amorphous SiO2 surface with a coverage of 4.1 OH/nm², etch step (*O)Si(OH)3 + H2O(g) + NH3(g) → *OH + NH3(g) + Si(OH)4(g) (H2O breaking the last Si-O back bond, with NH3 as the proton's relay; once the site has reacted with 2 H2O), at the Si that starts bonded to O at 1.60, O at 1.61, O at 1.63 and O at 1.64 Å, whose 1.63 Å bond breaks, 1.45 nm² cell
functional: HSE06-D3(BJ)//r2SCAN+rVV10 with a ωB97M-V cluster correction
remark: not checked against measurements; one patch of a glass that a learned potential made; one site of one small amorphous model; the reference surface relaxed to a lower form; the surface is metastable, as it has a lower form
co-adsorption energy of the two reactant molecules (negative if bound): -1.37 eV
net energy change from isolated reactants to isolated products: 0.93 eV
reaction energy from separated reactants to adsorbed products: -1.09 eV
total desorption energy of the two gaseous products: 2.01 eV